When a 4-atom Re cluster on bare rutile TiO2(110) (lowest form found, unreacted with the surface) is calculated with HSE06+D3(BJ)//r2SCAN+rVV10 (remark: the same calculation in r2SCAN+rVV10 missed its lab check; rests on an intact structure that is metastable against reacting with the surface; the program warned about an electronic state; depends on the slab's thickness), the binding energy per atom against isolated adatoms (positive if bound) is 2.57 eV, the binding energy per atom against free atoms (positive if bound) is 4.44 eV and the energy to split into adsorbed clusters of 2 and 2 atoms is 2.53 eV.
We ran r2SCAN+rVV10 on Pd_2/ML-MoSe2 (ML = monolayer) (putative global minimum, unreacted with the surface) (remark: this method missed its lab check) and found that its binding energy per atom against isolated adatoms (positive if bound) is 0.05 eV, its energy to detach one atom as an isolated adatom is 0.10 eV and its binding energy per atom against free atoms (positive if bound) is 2.53 eV.